r2SCAN+rVV10 predicts that Ba3Ni4C16 [Fmmm] has a formation energy of -0.04 eV/atom.
r2SCAN+rVV10 gives Cs2KBiBr6 [P-3m1] a formation energy of -1.57 eV/atom.
r2SCAN predicts that RbNb3O2N4 [Immm] has a formation energy of -1.59 eV/atom.
r2SCAN+U predicts that ErFe3(BO3)4 [R32] has a formation energy of -2.50 eV/atom.
r2SCAN predicts that LiCoGe [P-3m1] has a formation energy of -0.13 eV/atom.
r2SCAN predicts that Ni3Cu [R-3m] has a formation energy of 0.01 eV/atom.
r2SCAN+rVV10 predicts that CoO(OH)·H2O [P1] (non-spin-polarized) has a formation energy of -1.15 eV/atom. In the lab, Co(OH)3 (phase not stated) shows a formation enthalpy of -171.3 kcal/mol, or -1.061 eV/atom (298 K, precipitated).
r2SCAN+U gives FeRuO4 [I41md] a formation energy of -1.39 eV/atom.
r2SCAN predicts that K3RhO3 [P-1] has a formation energy of -1.29 eV/atom.
r2SCAN+D4 gives LiGaAsCl7 [P63mc] a formation energy of -1.30 eV/atom.
HSE06 predicts that scrutinyite-type SnO2 has a formation energy of -1.67 eV/atom. As measured, SnO2 (rutile, P42/mnm) has a formation enthalpy of -138.8 kcal/mol.
r2SCAN+U gives NaV3O8 [C2/c] a formation energy of -2.29 eV/atom.
r2SCAN predicts that SrCaPb [F-43m] has a formation energy of -0.69 eV/atom.
r2SCAN+rVV10 predicts that IrSbP [Pc] has a formation energy of -0.56 eV/atom.
r2SCAN gives ThCo2Zn2 [I4/mmm] a formation energy of -0.13 eV/atom.
r2SCAN predicts that Ca4PbO5 [R-3m] has a formation energy of -2.76 eV/atom.
r2SCAN+U predicts that ordered K0.25Na0.75UO3 [Im-3] has a formation energy of -3.13 eV/atom.
r2SCAN+rVV10 gives AgSbBr4 [I-4m2] a formation energy of -0.51 eV/atom.
r2SCAN gives Sc2IrAl3 [P63/mmc] a formation energy of -0.87 eV/atom.
r2SCAN gives ZrNi4Al8 [I4/mmm] a formation energy of -0.47 eV/atom.
HSEsol predicts that FrTaCl6 [C2/c] has a formation energy of -1.71 eV/atom.
r2SCAN+rVV10 predicts that CsCd2Zn2Sb3 [P63/mmc] has a formation energy of -0.22 eV/atom.
r2SCAN predicts that Ti4Ta3N7 [R3] has a formation energy of -1.57 eV/atom.
r2SCAN+rVV10 predicts that RbMn2CuAs2 [I4/mmm] has a formation energy of -0.41 eV/atom.